{"formula": "NbSiO4", "sg": "P2", "xc": "DFT-r2SCAN", "V/N [Å³/atom]": 17.3}